ZrCu3Ga (space group P21/m) was studied in r²SCAN, where its unscreened intraband plasma energy equals 3.95 eV, its lowest principal unscreened plasma frequency equals 2.91 eV, its lowest bulk plasmon energy equals 14.57 eV, its quasi-static Q$_{LSPR}$ (−ε$_{1}$/ε$_{2}$) at 633 nm equals 0.21, its total solar absorptance of an opaque surface equals 40 % and its luminous transmittance T$_{lum}$ for a 10 nm thin film equals 28 %.
monoclinic Ag$_{4}$AuPt (space group C2/m) was studied in r²SCAN, where its unscreened intraband plasma energy equals 6.79 eV, its lowest principal unscreened plasma frequency equals 6.17 eV, its quasi-static Q$_{LSPR}$ (−ε$_{1}$/ε$_{2}$) at 633 nm equals 0.79, its total solar absorptance of an opaque surface equals 29 %, its luminous transmittance T$_{lum}$ for a 10 nm thin film equals 35 % and its hyperbolic window width equals 0.00 eV.